* AuCu3-type LaPd3: r2SCAN energy of formation -0.8 eV per atom
* Rb2Sn3O7 (Pnma, no. 62): r2SCAN energy of formation -1.9 eV per atom